At the r²SCAN level, Sr2CdPBi (P4/mmm) shows a volume of 33.4 Å³/atom.